Computed values

Rb2NaBeF6 (Fm-3m, #225) was studied in PBEsol, where its v_L (polycrystal) equals 4.391 km s⁻¹, its polycrystalline shear wave velocity equals 2.355 km s⁻¹ and its Θ_D (elastic) equals 328.0 K. Within PBEsol, Zn4SiGeO8 (F-43m, #216) is found to have a v_L (polycrystal) of 7.038 km s⁻¹, a polycrystalline shear wave velocity of 3.485 km s⁻¹ and a Θ_D (elastic) of 540.6 K. Within PBEsol, Mg2VTaN4 (P2/m, #10) is found to have a v_L (polycrystal) of 7.676 km s⁻¹, a polycrystalline shear wave velocity of 4.691 km s⁻¹ and a Θ_D (elastic) of 721.3 K. Pd5PtGe3 (Amm2, #38) was studied in PBEsol, where its v_L (polycrystal) equals 4.598 km s⁻¹, its polycrystalline shear wave velocity equals 2.002 km s⁻¹ and its Θ_D (elastic) equals 273.9 K. Mg3BN3 (P6_3/m, #176) was studied in LDA, where its v_L (polycrystal) equals 9.539 km s⁻¹, its polycrystalline shear wave velocity equals 5.656 km s⁻¹ and its Θ_D (elastic) equals 872.5 K. Within PET-OMat-S (machine-learned potential), Co3CuN (Pm-3m, #221) is found to have a v_L (polycrystal) of 6.024 km s⁻¹, a polycrystalline shear wave velocity of 3.232 km s⁻¹ and a Θ_D (elastic) of 493.3 K. Within PET-OMat-S (machine-learned potential), Nb2VW (Fm-3m, #225) is found to have a v_L (polycrystal) of 4.604 km s⁻¹, a polycrystalline shear wave velocity of 1.496 km s⁻¹ and a Θ_D (elastic) of 198.7 K. Within PBEsol, Pt2Ni2CuRu3 (Fmmm, #69) is found to have a v_L (polycrystal) of 5.578 km s⁻¹, a polycrystalline shear wave velocity of 2.925 km s⁻¹ and a Θ_D (elastic) of 415.3 K. Within PBEsol, Cs2SnCl4IBr (I4mm, #107) is found to have a v_L (polycrystal) of 2.175 km s⁻¹, a polycrystalline shear wave velocity of 1.223 km s⁻¹ and a Θ_D (elastic) of 125.2 K. Within PBEsol, Mg2YLu2In (P3m1, #156) is found to have a v_L (polycrystal) of 3.747 km s⁻¹, a polycrystalline shear wave velocity of 2.124 km s⁻¹ and a Θ_D (elastic) of 241.0 K. LaRu2RhB2 (Cmmm, #65) was studied in PBEsol, where its v_L (polycrystal) equals 6.192 km s⁻¹, its polycrystalline shear wave velocity equals 3.360 km s⁻¹ and its Θ_D (elastic) equals 471.4 K. Within PBEsol, BaSrGe (F-43m) is found to have a v_L (polycrystal) of 3.094 km s⁻¹, a polycrystalline shear wave velocity of 1.645 km s⁻¹ and a Θ_D (elastic) of 161.4 K.